First-principles data

DFT (PBEsol) gives MoWO5 in Amm2 an electrical resistivity at 300 K of 12.6 μΩ-cm.